Computed values

Formula & Symmetry & Method & Remark & Result \\
\hline
YMgAu$_{2}$ & Fm$\bar{3}$m & r2SCAN & - & electronic density of states at the Fermi level N(E$_{F}$) 0.47 per eV per atom \\
MnHfTaO6 & P42nm & r2SCAN+U & - & electron effective mass 32.00 m0 \\
Sr$_{2}$PdCuGa$_{4}$ & Amm2 & r2SCAN & metallic, and in good metals electrons carry most of the heat & ratio of bulk modulus to shear modulus 2.05; compressional wave velocity 3.94 km s⁻¹; shear wave velocity 2.14 km s⁻¹; mean sound speed 2.39 km s⁻¹; Debye temperature (Θ$_{D}$) 256 K; minimum lattice thermal conductivity 0.59 W/(m K) \\
Hf$_{4}$Ni$_{3}$Cu & Pmm2 & r2SCAN & - & Hf 5d partial density of states at the Fermi level per eV per Hf atom 0.76; Ni 3d partial density of states at the Fermi level per eV per Ni atom 0.25; Cu 3d partial density of states at the Fermi level per eV per Cu atom 0.13 \\
Ba2Pd4Sn3As & P-4m2 & r2SCAN & - & shortest Pd–Sn bond length 2.68 Å; shortest Pd–As bond length 2.69 Å; shortest Ba–Sn bond length 3.49 Å \\
Ca$_{2}$Cu$_{2}$Al & Immm & r2SCAN & - & bulk modulus K 53 GPa \\
Y$_{2}$Rh$_{6}$B & Fm$\bar{3}$m & r2SCAN & - & 11 component of the elastic stiffness tensor in Voigt notation 285 GPa; 12 component of the elastic stiffness tensor in Voigt notation 141 GPa; 44 component of the elastic stiffness tensor in Voigt notation 96.3 GPa \\
Li$_{4}$Tl$_{3}$Sn & I4/mmm & r2SCAN & - & atomic volume 20.7 Å³ per atom \\
TaMo2Te6 & C2/m & r2SCAN+rVV10 & - & shortest Mo–Te bond length 2.62 Å; shortest Ta–Te bond length 2.82 Å \\
Ba$_{2}$Sr$_{2}$Pt & P4/mmm & r2SCAN & - & wavelength of the dip in R(λ) 450 nm; dip reflectivity R$_{dip}$ 24 % \\
Mg4ZnIn5 & P4/mmm & r2SCAN & - & electronic density of states at the Fermi level N(E$_{F}$) 0.37 per eV per atom \\
TiNb2 & I4/mmm & r2SCAN & - & occupation n_3d per Ti atom 2.8; centroid of the occupied Ti 3d PDOS (E$_{F}$ = 0) -1.21 eV; occupation n_4d per Nb atom 4.4; centroid of the occupied Nb 4d PDOS (E$_{F}$ = 0) -1.64 eV \\
Hf3S4 & Cmmm & r2SCAN & - & volume-specific absorption cross-section σ$_{abs}$/V of a small sphere in H₂O (400–700 nm) 45 μm²/μm³; volume-specific absorption cross-section σ$_{abs}$/V of a small sphere in H₂O (700–1350 nm) 4.5 μm²/μm³ \\
BiGaTe3 & P21/m & r2SCAN+rVV10 & - & hole effective mass along [010] 0.23 m0; m$_{h}$* (4° from a) 4.9 m0; effective hole mass along a direction tilted 4° from the normal to the a–b plane 15 m0 \\
AmCu2 & P6/mmm & r2SCAN & - & net magnetic moment μ 0.00 μB/atom \\
CsGd$_{2}$Cu$_{3}$S$_{5}$ & Cmcm & r2SCAN & - & shortest Cu–S bond length 2.21 Å; shortest Gd–S bond length 2.73 Å; shortest Cs–S bond length 3.43 Å \\